Compound	Symmetry	Method	Density of states within about 0.2 eV of the Fermi level [states/eV per atom]
Pt2Al3	P-3m1	DFT-PBEsol	0.174